[rVV10] GaSe (space group Fm3̄m) (remark: doubtful: it includes the strain energy of another functional's geometry): energy difference ΔE with respect to the P6̄m2 phase = 188.8 meV per atom
[GFN1-xTB (tight binding)] ordered Sn₀.₁Si₀.₄Ge₀.₅ (space group Cm), +2.4% uniaxial strain along [001] (remark: doubtful: the gap is so narrow that the bands may be inverted): me* = 0.34 m₀
[PBE+SOC] CuPt-ordered GaP₀.₅As₀.₅: harmonic mean of the directional hole effective masses = 0.144 m₀
[GGA-PBEsol] InNaO (space group P4/mmm), +2.25% biaxial strain in the (110) plane: lattice parameter a = 3.364 Å, lattice constant c = 4.545 Å, crystallographic density Dx = 4.969 g/cm3, average nearest-neighbor distance = 2.294 Å, shortest Na nearest-neighbour distance = 2.337 Å, longest center-to-vertex distance in the Na coordination polyhedron = 2.420 Å
[B3LYP] RbVCrO6 (space group Imma): theoretical Eg = 1.94 eV
[rigid-ion Morse (force field)] ordered Zr₀.₂₅Ti₀.₇₅O₂ (space group Cm), +2% uniaxial strain along [100]: energy relative to the unstrained structure = 1.529 meV per atom, uniaxial stress σ (positive in tension) = 1.938 GPa
[GGA-PBEsol] SrCaFeNbO₆ (space group F4̄3m) (remark: doubtful: the run may have ended in a false, metastable or unconverged electronic or spin state): magnetic moment per atom = 0.33 μ_B/atom
[GGA-PBEsol] defect chalcopyrite CdGa₂Se₄, -1.5% biaxial strain in the (001) plane: theoretical minimum direct band gap = 1.255 eV [experiment: unstrained CdGa2Se4 (I-4): smallest direct gap = 2.41 eV (optical absorption)]
[rev-vdW-DF2] Au₃In₂Ag (space group C2/m), at 2 GPa: mean density of states in a window of roughly ±0.2 eV centred on EF = 0.264 states/eV per atom
[PET-MAD-S 1.6 (machine-learned potential)] B20 CoGe: V/N = 11.9 Å3/atom
[GGA-PBEsol] SnZnTe₂ (space group R3̄m), at 2 GPa: dilatation ΔV/V = -3.352 %
[GGA-PBEsol] ZrMnAu (space group C2/m), -2% biaxial strain in the (010) plane: magnetic moment per atom = 0.98 μ_B/atom
[DFT-LDA] ordered Sn₀.₂₅Ge₀.₃₇₅Si₀.₃₇₅ (space group P3m1): V/N = 23.4 Å3/atom
[GGA-PBEsol] SnSi₂C₃ (space group Imm2): theoretical Eg = 1.02 eV
[GGA-PBE] ordered Hf₀.₅Zr₀.₅Ni₃ (space group P6̄m2): mean density of states in a window of roughly ±0.2 eV centred on EF = 0.268 states/eV per atom
[PET-OMat-S (machine-learned potential)] Mn₂ZnS₃ (space group C2/c) (remark: not the ground state): GH = 38.84 GPa, Hill Young's modulus EH = 96.46 GPa, ω_max(Γ) of the simulation cell = 261.2 cm⁻¹, ΔE relative to the Immm configuration = -0.373 meV per atom, νH = 0.242, aggregate compressional wave velocity VP = 5.106 km/s
[PET-OMAD-S (machine-learned potential)] cubic Mg₂Ge: V/N = 21.4 Å3/atom
[SCAN] LaNbO₄ (space group Cmmm): me* = 0.81 m₀
[GGA-PBE] AuIn (space group Pm-3m) (remark: doubtful: it includes the strain energy of another functional's geometry): energy difference ΔE with respect to the Cm phase = -21.98 meV per atom
[GGA-PBEsol] cubic ZrO₂: energy difference ΔE with respect to the Pbcn phase = -28.37 meV per atom
[PBE+D3] Al₂NP (space group P3m1), at 5 GPa (remark: without LO-TO splitting): ω_max(Γ) = 670 cm⁻¹
[PET-MAD-S 1.6 (machine-learned potential)] TiTaRu2 (space group P4/mmm), -1% biaxial strain in the (001) plane: energy relative to the unstrained structure = 2.205 meV per atom, mean in-plane stress (negative in compression) = -2.204 GPa
[DFT-LDA] cubic double perovskite ScPb₂SbO₆ (remark: doubtful: it includes the strain energy of another functional's geometry): heat of formation = -1.97 eV per atom
[GGA-PBE] Nd₂MnRu₄C₄ (space group Pbam): heat of formation = 0.23 eV per atom